Simulation summary

r2SCANh gives Li2ZnS2 (space group P3m1) a calculated smallest valence-to-conduction band separation at the same k-point of 3.40 eV and a theoretical density of 2.89 g/cm3.